Calculated properties

zinc blende Al0.75Sc0.25N with Si on 2.08% of the cation sites and C on 2.08% of the anion sites, stress-free, one quasi-random Al35Sc12SiCN47 cell by HSE06 on r2SCAN+rVV10 geometries (remark: not checked against measurements) -> highest filled level relative to the wurtzite phase's (aligned at the anions) 0.00 eV, lowest empty level relative to the wurtzite phase's (aligned at the anions) -0.75 eV
rs-GaN with 16.7 cation% Be and 16.7 cation% Zr, 0 GPa, Ga32Be8Zr8N48 quasirandom supercell, single configuration by HSE06 on r2SCAN+rVV10 geometries (remark: not checked against measurements) -> highest filled level relative to the wurtzite phase's (aligned at the anions) -0.01 eV, lowest empty level relative to the wurtzite phase's (aligned at the anions) 0.00 eV
ZnS with 25% cation-site Ca doping in the layered-hexagonal (h-BN-type) phase, layers held planar, 0 GPa, Zn36Ca12S48 quasirandom supercell, single configuration by HSE06 on r2SCAN+rVV10 geometries (remark: not checked against measurements) -> highest filled level relative to the wurtzite phase's (aligned at the anions) 0.35 eV, lowest empty level relative to the wurtzite phase's (aligned at the anions) -0.28 eV
layered hexagonal (held flat) Al0.75Sc0.25N with Hf on 2.08% of the cation sites and C on 2.08% of the anion sites, stress-free, one quasi-random Al35Sc12HfCN47 cell by HSE06 on r2SCAN+rVV10 geometries (remark: not checked against measurements) -> highest filled level relative to the wurtzite phase's (aligned at the anions) 0.73 eV, lowest empty level relative to the wurtzite phase's (aligned at the anions) -0.30 eV
rs-GaN with 4.17 cation% Li and 8.33 cation% Ti, 0 GPa, Ga42Ti4Li2N48 quasirandom supercell, single configuration by HSE06 on r2SCAN+rVV10 geometries (remark: not checked against measurements) -> highest filled level relative to the wurtzite phase's (aligned at the anions) -0.23 eV, lowest empty level relative to the wurtzite phase's (aligned at the anions) -0.83 eV
layered hexagonal (held flat) ZnS, stress-free by HSE06 on r2SCAN+rVV10 geometries (remark: not checked against measurements) -> highest filled level relative to the wurtzite phase's (aligned at the anions) 0.08 eV, lowest empty level relative to the wurtzite phase's (aligned at the anions) -0.88 eV
rs-AlN with 12.5 cation% Li and 12.5 cation% P, 0 GPa, Al36Li6P6N48 quasirandom supercell, single configuration by HSE06 on r2SCAN+rVV10 geometries (remark: not checked against measurements) -> highest filled level relative to the wurtzite phase's (aligned at the anions) -0.93 eV, lowest empty level relative to the wurtzite phase's (aligned at the anions) 0.37 eV
Al-doped layered hexagonal ZnO with charge-compensating cation vacancies (Al on 8.33%, vacancies on 4.17% of cation sites), layers held flat, 0 GPa, Zn42Al4O48 quasirandom supercell, single configuration by HSE06 on r2SCAN+rVV10 geometries (remark: not checked against measurements) -> highest filled level relative to the wurtzite phase's (aligned at the anions) -0.23 eV, lowest empty level relative to the wurtzite phase's (aligned at the anions) 0.07 eV